Crystal  Case  Theory  Remark  Result
substitutional Sb at a top-layer Al site of the Al/Rh-terminated RhAl(110) surface  -  rev-vdW-DF2  this method missed its lab check on pure metals  substitution energy E_sub with SbH₃ gas minus 3/2 H₂ as the Sb reservoir and solid Al as the Al reservoir -1.51 eV; segregation energy relative to the equivalent site 4.3 Å below the surface (negative if this site is favored) -2.84 eV
gas-phase reaction SiMe3(NiPr2) → SiMe3(NHiPr) + propene  -  PBE0-D3(BJ)  -  modulus of the imaginary harmonic frequency of the transition structure 946 cm^-1; C-H distance of the breaking bond at the TS 1.714 Å; N-C distance of the breaking bond at the TS 1.633 Å; internuclear distance of the partially formed N-H bond in the activated complex 1.130 Å
amorphous ternary oxide containing indium and gallium in a mole ratio of 1 to 1  H atom (neighbours In at 2.44 Å (which has 5 O); nearest O at 2.69 and 2.73 Å; H at 0.760 Å) at an O vacancy holding two H (charge +1; as H2; the missing O was bonded to 1 In and 2 Ga; nearest metals Ga at 1.8 Å, In at 2.1 Å, Ga at 3.0 Å, Ga at 3.0 Å and Ga at 3.2 Å)  HSE06 on r²SCAN geometries  a learned potential made the glass; it may ionize in a larger cell; this form is never the stable one in HSE06  s contribution to the local spin moment in the PAW sphere -0.002 electrons
(2×1)-reconstructed Si(001) with all other surface sites left bare  band of the Sn-H stretch of SnH bonded to three Si (one mode per cell) at the reacting site before the step Cl* + H* → HCl(g) (at neighbouring atoms of two dimers in one row (Si-Cl and Sn-H)), 2.4 nm² cell  PBEsol  -  mean length of the bonds involved in the stretch 1.724 Å